r²SCAN with spin-orbit coupling predicts that HgCd3S4 (P-43m) has a valley splitting of the valence edge in r2SCAN of 0.000 meV.